Calculated properties

* tetragonal SmGa3Al (space group I-4m2): r²SCAN (remark: 4f moments left out) net magnetic moment 0.00 μB/atom